Calculated properties

Calculations on an extra Cl atom in amorphous Ta50Si20N30 (in one cell, at the most stable site, with nearby atoms Ta 2.46, Ta 2.50, Ta 2.51, Ta 2.57 Å away, without zero-point energy) with r2SCAN (remark: not checked against measurements; the glass itself settled at a site, which makes this unsure; a learned potential made the glass) yield a solution energy Es per dissolved atom at the energetically preferred site, from Cl2 gas of -0.35 eV.